Simulation summary

a-InGaZnO$_4$ cooled at a rate of 3 × 10¹² K/s, Ga atom (with a share of the trapped electrons; neighbours O at 1.85, 1.88 and 1.96 Å; nearest metal In at 2.64 Å; 2.63 Å from the defect) at interstitial H (charge -1; as a hydroxyl; nearest metals Ga at 2.4 Å, Zn at 2.6 Å, Ga at 2.6 Å, In at 2.7 Å and In at 2.9 Å)
functional: HSE06 ΔSCF on r2SCAN geometries
remark: not checked against measurements; a learned potential made the glass; metals trap two of the electrons, and in HSE06 such forms are almost never as stable as charge +1; includes a lasting rearrangement of the glass; without the cell's charged background, about 0.2 eV higher per unit of positive charge
gallium 2p core-level binding energy minus its mean value in the film without defects: -0.42 eV